PBE gives tetragonal Ir$_4$PtBe$_7$ (P4/mmm, tetragonal) a formation enthalpy of -0.60 eV/atom.
PBE gives tetragonal NaAuZn (P4/nmm, tetragonal) a formation enthalpy of -0.26 eV/atom.
r2SCAN predicts that ε-vanadyl phosphate (Cc, monoclinic) has a formation enthalpy of -2.43 eV/atom. In experiments on VO(PO4) (phase not stated), the formation enthalpy is -1658.5 kJ/mol (298 K).
r2SCAN gives tetragonal VO(AsO$_4$) (vanadyl arsenate) (P4/n, tetragonal) a formation enthalpy of -1.86 eV/atom.